Calculated properties

| Crystal | Case | Method | Remark | r(O-H) at charge 0 [Å] | O-H stretch harmonic vibrational frequency in the 0 charge state [cm-1] | Anharmonic O–H stretch-mode frequency at charge state 0 [cm-1] | Harmonic O–²H stretching frequency, charge state 0 [cm-1] | Anharmonic O-D LVM wavenumber, q = 0 [cm-1] |
|---|---|---|---|---|---|---|---|---|
| Ge dangling bond (backed by two Ge and one Si) with added OH near the interface of SiO2 on relaxed Si0.25Ge0.75(001) | 0.5 Å deep in Si0.25Ge0.75, measured from interface 2 | DFT (r2SCAN) | one site in one model; this method missed its lab check | 0.965 | 3735 | 3541 | 2719 | 2616 |